Calculated properties

Task: estimate the DFT-HSE06 result for Rh on Hf's site in monoclinic HfO2 in P21/c (charge +1, spin 1, about C1 symmetry, nucleus: Hf with 7 O at 2.02 to 2.30 Å, 3.45 Å from the atom with the most spin).
Answer: net spin within the atom's Voronoi cell 0.001 electrons